Ba₄Hf₃TiO₁₂ (Amm2), neutral Hf_Ba center (site 1 of 2), 40-atom cell, from the pure elements by DFT (r2SCAN) (remark: doubtful: it includes the strain energy of another functional's geometry) → defect formation energy 3.74 eV
GeSiC₃ (Cm), neutral V_C center (next to 3 C), 50-atom cell, from the pure elements by DFT (r2SCAN) → defect formation energy 1.98 eV
Zn₅SSe₂Te₂ (Cm), neutral Teᵢ center, 30-atom cell, from the pure elements by r²SCAN+D4 → defect formation energy 2.76 eV
BiSb₅Te₉ (P3m1), neutral Bi_Sb center (site 1 of 5), 45-atom cell, from the pure elements by optB88-vdW (remark: doubtful: it includes the strain energy of another functional's geometry) → defect formation energy -0.21 eV
YbCu₂ (P6₃/mmc), neutral V_Cu center (site 1 of 2), 36-atom cell, Yb-rich by PET-OMat-S (machine-learned potential) → defect formation energy 1.05 eV
MgMnBi₂S₄Cl₂ (C2/m), neutral Hᵢ center, 30-atom cell, from the pure elements by DFT (LDA) (remark: not the ground state; doubtful: it includes the strain energy of another functional's geometry) → defect formation energy 0.97 eV
Ba2As (Fm-3m), neutral Ba vacancy, 24-atom cell, As-rich by DFT (PBEsol) → defect formation energy -0.52 eV
CaPdAs₂ (P2₁/m), neutral V_Ca center, 32-atom cell, from the pure elements by DFT (r2SCAN) (remark: doubtful) → defect formation energy 3.62 eV